A neutral tungsten antisite on the titanium site (W_Ti) in WTiS2Te2 in No. 187 (simulation box of 24 atoms) was studied in PBE+D3(BJ) (remark: doubtful), where its density of states within about 0.4 eV of the Fermi energy equals 0.543 states/eV per atom and its spin polarization near the Fermi level equals -4.59 %.
The (100) surface of TiW intermetallic in No. 65 (9.4 Å thick film) was studied in DFT-PBEsol, where its density of states within about 0.2 eV of the Fermi energy equals 1.402 states/eV per atom.
Within PBE0@PBE, a (110)-oriented beta-gallium oxide surface (6.0 Å thick film) (remark: doubtful: the cells may differ in a second way, such as a distortion that only some of them made, so their differences needn't come from the stated change) is found to have a calculated smallest direct gap of 4.722 eV. Experimentally, bulk Ga2O3 (β, C2/m) has a smallest direct gap of 4.9 eV (ARPES).
ordered Ta0.5Nb0.5WSe4 in No. 25 was studied in GFN1-xTB (tight binding), where its density of states within about 0.4 eV of the Fermi energy equals 0.469 states/eV per atom.
A neutral Ge vacancy in Ti2SiGe in Pmmm (32-atom cell, from the pure elements) was studied in PET-OMat-S (machine-learned potential), where its formation energy equals 2.00 eV.
Nitrogen replacing oxygen (N_O) (5-fold site) in sodium orthoantimonate in No. 13 (6.25% N doping) was studied in DFT-r2SCAN, where its total spin magnetic moment of the cell equals 1 μ_B.
Within DFT-PBEsol, Sb substituting for Ge (site 2 of 3) in Ti4Ge3Si5 in C2 (1 in 9) is found to have a density of states within about 0.4 eV of the Fermi energy of 0.345 states/eV per atom.
Within DFT-PBEsol, praseodymium in No. 225 is found to have a unit-cell parameter a of 4.494 Å, a density of 10.31 g/cc, an average nearest-neighbor distance of 3.178 Å and a shortest nearest-neighbor distance of 3.178 Å. Experiment gives Pr (α, hexagonal, P63/mmc) a density of 6.77 g/cm³ (293 K).
Within DFT-PBEsol, ordered In0.5Ga0.25Al0.25N in No. 6 is found to have a volume per atom of 13.0 Å³ per atom.
Within DFT-PBEsol, InAl4P5 in R3m is found to have a calculated smallest direct gap of 1.962 eV.
Within rev-vdW-DF2, a sheet of TaS2 in R-3m (4 layers) is found to have a density of states within about 0.2 eV of the Fermi energy of 0.487 states/eV per atom.
Within DFT-PBE, AuCuSn2 intermetallic in No. 164 is found to have a density of states within about 0.2 eV of the Fermi energy of 0.340 states/eV per atom, a mean Fermi speed of 11.04 10⁵ m/s, a shear modulus (VRH average) of 26.43 GPa, an E_Hill of 71.07 GPa, a C11 of 101.8 GPa and a C12 of 67.78 GPa.
Within DFT-PBE, indium replacing silicon (In_Si) in ordered Ge0.5Si0.5O2 in No. 82 (biaxial ε∥ = +2.25% on (001), doping level 1/4) (remark: doubtful) is found to have a per-atom volume change ΔV/V0 of 4.665 %.
a (110)-oriented B1 magnesium oxide surface (19.3 Å thick film) was studied in DFT-r2SCAN, where its ionization potential equals 4.83 eV. In experiments on MgO (Fm-3m), the ionisation energy is 6.7 eV (MIES).
The (110) surface of PbSnTe2 in P4/mmm (6.4 Å film) was studied in DFT-r2SCAN, where its E_vac − E_CBM equals 3.29 eV.
Within DFT (LDA), carbon replacing nitrogen (C_N) (site 4 of 6) in gallium aluminum nitride Ga2AlN3 in No. 8 (5.56% C doping) (remark: doubtful: the moment doesn't fit the electron count, so bands are partly filled on this k-mesh) is found to have a total spin magnetic moment of the cell of 0.845 μ_B and a maximum site-projected spin moment of 0.322 μ_B.